Simulation summary

[r2SCAN meta-GGA] zirconium atom replacing aluminum at the Σ3 [1-10](112) symmetric tilt grain boundary in RhAl of CsCl type, solute on the roomiest Al site, 0.87 nm² of boundary per solute atom (remark: not checked against measurements): segregation energy from a substitutional site in bulk RhAl (negative if bound) = -0.66 eV